compound, case, theory, remark, vacancy-hop activation energy relative to Ni self-diffusion (migration barrier difference minus binding energy) [eV]
substitutional Ta on the Ni site in amorphous Ni₅₀Ta₅₀, mean over sites, PBEsol on r2SCAN geometries, the same calculation in r2SCAN missed its lab check; a learned potential made the glass; some hops end in hardly any well; only 1 site gave a value; sites were chosen for an easy hop of the host's atom, 0.69
substitutional P on the Ni site in amorphous Ni₆₀Nb₄₀, mean over sites, RPBE on r2SCAN geometries, the same calculation in r2SCAN missed its lab check; a learned potential made the glass; some hops differ from the host atom's; only 2 sites gave a value; sites were chosen for an easy hop of the host's atom, -0.21